C2Hf2NZr (space group P3m1, No. 156), B_C center (next to 6 Hf), 12.5% B by MGGAC -> average DOS within approximately ±0.4 eV of the Fermi level 0.156 states/eV per atom
Ni2AuIn (space group P4/mmm) by DFT (PBEsol) (remark: doubtful: the average over energy may be far from the value at the Fermi level itself, and can even change the other way) -> average DOS within approximately ±0.4 eV of the Fermi level 0.581 states/eV per atom
Al9Mo2Ni (space group P1, No. 1), neutral Mo_Al center (site 5 of 5), 36-atom cell by optB86b-vdW -> average DOS within approximately ±0.4 eV of the Fermi level 0.488 states/eV per atom
Ni4Ti3 (space group R-3, No. 148), La_Ti center, 1 in 12 by SOGGA -> average DOS within approximately ±0.4 eV of the Fermi level 0.815 states/eV per atom
AgAu5O4 (space group C2/m, No. 12) by mTASK -> average DOS within approximately ±0.4 eV of the Fermi level 0.362 states/eV per atom
AgGaPdPt (space group P4mm, No. 99) by r²SCAN+SOC -> average DOS within approximately ±0.4 eV of the Fermi level 0.253 states/eV per atom
AlMgY2 (space group P4/mmm, No. 123), Sn_Al center, 1 in 8 by SG4 -> average DOS within approximately ±0.4 eV of the Fermi level 0.702 states/eV per atom
Ag13Pd3 (space group Amm2, No. 38) by DFT (r2SCAN) -> average DOS within approximately ±0.4 eV of the Fermi level 0.245 states/eV per atom
Pd2RuTa (space group P4/mmm, No. 123), Zr_Ta center, 1 in 8 by DFT (r2SCAN) -> average DOS within approximately ±0.4 eV of the Fermi level 0.660 states/eV per atom
N3Zr4 (space group C2/m, No. 12), neutral v_N center (site 2 of 2), 42-atom cell by SOGGA11 -> average DOS within approximately ±0.4 eV of the Fermi level 0.421 states/eV per atom
Al4Ru5Ta (space group P-1, No. 2) by rev-vdW-DF2 -> average DOS within approximately ±0.4 eV of the Fermi level 0.610 states/eV per atom
Cu8In3Mg (space group P3m1, No. 156) by DFT (PBEsol) -> average DOS within approximately ±0.4 eV of the Fermi level 0.267 states/eV per atom